With a collision-limit estimate on ωB97M-V//PBE0-D3(BJ) with Lindemann falloff, we obtain for the gas-phase reaction NiO → Ni + O (remark: not checked against measurements; unsure, as CCSD(T) disagrees; a ground state's spin is unsure) a log10 of the upper limit to the rate constant in s⁻¹ at 300 °C in 100 Pa of N2 of -23.4.
Calculations on an O interstitial defect in β-trisilicon tetranitride (charge -1, spin 1/2, about Cs symmetry, nucleus: N with 3 Si at 1.72 to 1.79 Å, 2.18 Å from the atom with the most spin) with PBEsol on HSE06 geometries (remark: this charge is never the stable one) yield a ¹⁴N isotropic hyperfine coupling constant of 7.67 MHz, a dipolar hyperfine coupling T of ¹⁴N (A∥ = A_iso + 2T) of 12.3 MHz, an e²Qq/h (¹⁴N) of -0.92 MHz and a spin-up minus spin-down electron count in the atom's Voronoi cell of 0.220 electrons.
Calculations on an O atom (bonded to 2 Si at 1.62 to 1.64 Å with an angle of 132°; 3.4 Å from the defect's centre; 1.6 Å into the Si from the interface) at a Si dangling bond (backed by three Si, a model of the Pb1 centre) (charge 0; spin moment 1 μB; 1.1 Å into the Si from the interface) in a stack of SiO2 on Si(001) (model 3) with PBEsol ΔSCF on HSE06 geometries (remark: atoms' shifts narrowly missed their lab check; one small model of the interface; includes this model's interface dipole) yield an initial-state contribution to the O 1s core-level shift relative to the mean line position inside defect-free amorphous SiO2 of -0.22 eV and a screening contribution to the O 1s binding-energy shift with respect to the average inside the a-SiO2 without the defect of -1.41 eV.
Calculations on gaseous SF4 (name: sulfur tetrafluoride) with binary-encounter-Bethe (BEB) theory on Hartree-Fock orbitals with an ωB97M-V threshold (remark: not checked against measurements) yield an electron-impact total ionization cross section (TICS) at 200 eV of 5.78 Å², an electron-impact total ionization cross section (TICS) at 500 eV of 3.90 Å² and an electron-impact total ionization cross section (TICS) at 1000 eV of 2.50 Å².
Calculations on YPdPb [No. 189] (relaxed using the r2SCAN functional) with LAK yield a (ρ₀λ)_a, constant mean free path of 56.1 ×10⁻¹⁶ Ω m², a c-axis ρ₀λ figure of merit in the constant-mean-free-path approximation of 12.9 ×10⁻¹⁶ Ω m² and a resistivity times electron mean free path (same λ for all states, from the directional mean of the conductivity) of 26.5 ×10⁻¹⁶ Ω m².
Calculations on gaseous VF4 (name: vanadium tetrafluoride) with B2GP-PLYP-D3(BJ)//ωB97X-D3(BJ) (remark: not checked against measurements) yield a vertical detachment energy of the anion of 3.92 eV.
With ωB97M-V/SMD//B3LYP-D4, we obtain for the fourth transition state in the aqueous cleavage of the Si-N bond of Si(OSiH3)(NH2)2-NHSiH3 (a cluster model of silicon oxynitride) by HF with H3O⁺ (3 further explicit waters, etchant at 1 mol/L, its parts already together, associative path; at this point: H transfer) a Si(central)–N(leaving) Wiberg index of 0.64, an IAO atomic charge at the Si centre of 1.80 e and an IAO charge on the leaving N of -1.16 e.
Calculations on a freestanding [111]-oriented nanowire, 0.81 nm in diameter, of iridium [No. 225] (24 atoms per unit cell) with PBEsol on rescaled r2SCAN geometries (remark: not checked against measurements) yield an energy per atom relative to the bulk crystal at 0 K of 1.536 eV/atom and an effective surface energy γ_eff at 0 K (excess energy per nominal area) of 3.52 J m-2.